Simulation summary

When the reaction Si-CH3 + H2S → Si-SH + CH4 of one molecule with one Si-CH3 bond in hydrogenated amorphous silicon carbonitride (a-SiCN:H, 39 at.% H, Si36N22C28H54 cell) (single representative site, bond length 1.85 Å, nearest neighbors 1 H, 2 N and 1 C for the attacked Si and 3 H and 1 Si for the leaving C, whose other bonds lie at 110°, 111° and 111° to the breaking bond) is calculated with transition-state theory on r2SCAN+rVV10 (remark: not checked against measurements; the glass is a bond-switching model; no tunnelling or back reaction), the pre-exponential factor including the ZPE term at 25 °C (log10 of the value in s⁻¹) is 11.3, the log₁₀ k (k in s⁻¹, from the reactant complex, 400 °C) is -7.7, the log10 of the rate in s⁻¹, normalized per bond, at the equilibrium gas loading for 1 bar and 400 °C is -10.4, the pre-exponential factor including the ZPE term at 400 °C (log10 of the value in s⁻¹) is 11.1, the log₁₀ k (k in s⁻¹, from the reactant complex, 900 °C) is 0.3 and the log10 of the rate in s⁻¹, normalized per bond, at the equilibrium gas loading for 1 bar and 900 °C is -3.4. When the reaction Si-CH3 + H2 → Si-H + CH4 of one molecule with one Si-CH3 bond in low-k organosilicate glass (SiCOH) with a 2:3 CH3:Si ratio (Si27C18O45H54 supercell) (a single typical 1.83 Å bond between the attacked Si (bound to 3 O, 1 C) and the leaving C (bound to 3 H, 1 Si, angles to the bond 109°, 111°, 112°)) is calculated with transition-state theory on r2SCAN+rVV10 (remark: not checked against measurements; the glass is a bond-switching model; other bonds change too; no tunnelling or back reaction), the pre-exponential factor including the ZPE term at 25 °C (log10 of the value in s⁻¹) is 9.9, the log₁₀ k (k in s⁻¹, from the reactant complex, 400 °C) is -12.6, the log10 of the rate in s⁻¹, normalized per bond, at the equilibrium gas loading for 1 bar and 400 °C is -16.2, the pre-exponential factor including the ZPE term at 400 °C (log10 of the value in s⁻¹) is 10.0, the log₁₀ k (k in s⁻¹, from the reactant complex, 900 °C) is -3.1 and the log10 of the rate in s⁻¹, normalized per bond, at the equilibrium gas loading for 1 bar and 900 °C is -6.5. When the reaction Si-Si + NH3 → Si-NH2 + H-Si of one molecule with one Si-Si bond in non-crystalline SiC hydrogenated to 42 at.% H (cell formula Si40C44H60) (at one 2.39 Å bond picked for a low transition state, with the attacked Si bonded to 2 C and 2 Si, and the leaving Si to 1 H, 2 C and 1 Si at angles of 98°, 116° and 116° to the bond) is calculated with transition-state theory on r2SCAN+rVV10 (remark: not checked against measurements; the glass is a bond-switching model; no tunnelling or back reaction), the pre-exponential factor including the ZPE term at 25 °C (log10 of the value in s⁻¹) is 12.5, the log₁₀ k (k in s⁻¹, from the reactant complex, 400 °C) is 1.1, the log10 of the rate in s⁻¹, normalized per bond, at the equilibrium gas loading for 1 bar and 400 °C is -6.3, the pre-exponential factor including the ZPE term at 400 °C (log10 of the value in s⁻¹) is 12.0, the log₁₀ k (k in s⁻¹, from the reactant complex, 900 °C) is 5.5 and the log10 of the rate in s⁻¹, normalized per bond, at the equilibrium gas loading for 1 bar and 900 °C is -1.4. We ran transition-state theory on r2SCAN+rVV10 on the reaction Si-O + HF → Si-F + H-O of one molecule with one Si-O bond in CH2-bridged OSG (SiCOH) with CH2 at 25% of the bridging sites (modeled as Si32C16O48H32) (one bond chosen as representative, 1.63 Å long, coordination 4 O at the attacked Si and 2 Si at the leaving O, angle at that O 128°) (remark: not checked against measurements; the glass is a bond-switching model; no tunnelling or back reaction) and found that its pre-exponential factor including the ZPE term at 900 °C (log10 of the value in s⁻¹) is 12.3.